DFT results

- Ag1 Cu1 S4 Sb2 (No. 11): r2SCAN+D4 shear modulus G 21 GPa, elastic modulus (E) 55 GPa
- Ge1 O12 Pb2 Se4 (No. 14): r2SCAN shear modulus G 28 GPa, elastic modulus (E) 68 GPa
- Ni16CoSi7O32 (Cm): r2SCAN+U shear modulus G 79 GPa, elastic modulus (E) 203 GPa
- KOH (P21/c): r2SCAN shear modulus G 11 GPa, elastic modulus (E) 29 GPa
- Ge1 Hf3 (No. 82): r2SCAN shear modulus G 73 GPa, elastic modulus (E) 183 GPa
- Lu2CrO6 (P212121): r2SCAN shear modulus G 59 GPa, elastic modulus (E) 151 GPa
- LaY3Hf2Ta2N10 (P1): r2SCAN shear modulus G 74 GPa, elastic modulus (E) 191 GPa
- Ti7MoN8 (Fm-3m): r2SCAN shear modulus G 192 GPa, elastic modulus (E) 475 GPa
- Bi4Nb10TcTeO36 (P1): r2SCAN shear modulus G 68 GPa, elastic modulus (E) 164 GPa
- Hf11 N10 Sn2 (No. 187): r2SCAN shear modulus G 115 GPa, elastic modulus (E) 289 GPa
- Mn6Fe2NbN9 (C2/m): r2SCAN shear modulus G 111 GPa, elastic modulus (E) 278 GPa
- rock-salt calcium monotelluride: r2SCAN shear modulus G 26 GPa, elastic modulus (E) 65 GPa